First-principles data

formula	symmetry	theory	result
actinium zinc nitride (AcZn₃N₃)	R-3c, No. 167	a calculation of effective masses (r2SCAN on HSE06's structure, without spin-orbit coupling)	hole mass in the lightest direction 0.85 mₑ; hole mass in the heaviest direction 0.94 mₑ; holes' distance to the next band at their edge 0.49 eV; electrons' least distance to the next band, among the states near their edge 1.70 eV; holes' least distance to the next band, among the states near their edge 0.31 eV; mean mass of the heavier carrier in r2SCAN 0.90 mₑ
Ba7HfSn6O21	R-3	a calculation of effective masses (r2SCAN on HSE06's structure, without spin-orbit coupling)	hole mass in the lightest direction 2.02 mₑ; hole mass in the heaviest direction 2.04 mₑ; holes' distance to the next band at their edge 0.00 eV; electrons' least distance to the next band, among the states near their edge 2.90 eV; holes' least distance to the next band, among the states near their edge 0.00 eV; distance from the electrons' edge to the other spin's 0.00 eV
gallium aluminum oxide (GaAl₃O₆)	R3, No. 146	a calculation of effective masses (r2SCAN on HSE06's structure, without spin-orbit coupling)	hole mass in the lightest direction 3.02 mₑ; hole mass in the heaviest direction 3.05 mₑ; holes' distance to the next band at their edge 0.16 eV; electrons' least distance to the next band, among the states near their edge 3.32 eV; holes' least distance to the next band, among the states near their edge 0.00 eV
spinel CdGa2O4	Fd-3m	a calculation of effective masses (r2SCAN on HSE06's structure, without spin-orbit coupling)	hole mass in the lightest direction 1.72 mₑ; hole mass in the heaviest direction 1.72 mₑ; holes' distance to the next band at their edge 0.31 eV; electrons' least distance to the next band, among the states near their edge 4.21 eV; holes' least distance to the next band, among the states near their edge 0.00 eV; distance from the electrons' edge to the other spin's 0.00 eV